A15 Cr<sub>3</sub>Os by WC (remark: doubtful: the average over energy may be far from the value at the Fermi level itself, and can even change the other way) -> density of states within about 0.2 eV of the Fermi level 1.347 states/eV per atom
Mo3 Sb1 (Pm-3n), biaxial ε<sub>∥</sub> = +2%, (001) plane by DFT-PBEsol -> density of states within about 0.2 eV of the Fermi level 0.721 states/eV per atom, energy relative to the unstrained cell 17.06 meV/atom, mean in-plane stress, positive in tension 8.274 GPa
Nb3Mo3PbGe (R3), +3% uniaxial strain along [0001] by HSEsol+SOC -> density of states within about 0.2 eV of the Fermi level 0.337 states/eV per atom
Co1 Ni2 Ti1 (P4/mmm) by mBEEF -> density of states within about 0.2 eV of the Fermi level 0.409 states/eV per atom, mean Fermi velocity 2.350 10⁵ m/s, spin polarisation near the Fermi level -87.64 %, largest spin moment on one atom 0.922 μB
Co5 W1 (Cmmm) by vdW-DF-cx -> density of states within about 0.2 eV of the Fermi level 1.263 states/eV per atom, spin polarisation near the Fermi level -28.96 %, largest spin moment on one atom 1.171 μB
Mo1 Nb6 Pd1 (Cmmm), pressurized to 6 GPa by DFT-PBEsol -> density of states within about 0.2 eV of the Fermi level 0.775 states/eV per atom
Ni1 Sb1 Se4 (C2/m), pressurized to 1 GPa by optB88-vdW -> density of states within about 0.2 eV of the Fermi level 0.616 states/eV per atom
La1 O1 Sc1 (P4/nmm), using the LaAlO cell parameters by DFT-r2SCAN -> density of states within about 0.2 eV of the Fermi level 0.838 states/eV per atom, shear modulus (Hill average) 23.62 GPa, Young's modulus (Hill average) 64.52 GPa, elastic constant C11 111.5 GPa, elastic constant C12 76.33 GPa, elastic constant C13 53.26 GPa
Sn1 U1 (P6<sub>3</sub>/mmc) by DFT (LDA) -> density of states within about 0.2 eV of the Fermi level 2.677 states/eV per atom, mean Fermi velocity 1.517 10⁵ m/s, spin polarisation near the Fermi level 34.87 %, largest spin moment on one atom 2.008 μB
ZrSnSSe3 (Cm), +1.6% biaxial strain in the (100) plane, other dimensions held by r2SCAN+D3(BJ)-ATM -> density of states within about 0.2 eV of the Fermi level 0.143 states/eV per atom, energy relative to the unstrained cell 4.959 meV/atom, mean in-plane stress, positive in tension 1.907 GPa
Ag1 Hf1 Pd1 (I4mm), uniaxial strain ∥ [110]: +1% by DFT-HSE06 -> density of states within about 0.2 eV of the Fermi level 0.258 states/eV per atom, mean Fermi velocity 7.294 10⁵ m/s
Fe2 In1 (P-3m1) by DFT-r2SCAN -> density of states within about 0.2 eV of the Fermi level 0.338 states/eV per atom, mean Fermi velocity 6.542 10⁵ m/s, spin polarisation near the Fermi level -1.27 %, shear modulus (Hill average) 55.01 GPa, Young's modulus (Hill average) 144.7 GPa, elastic constant C11 238.4 GPa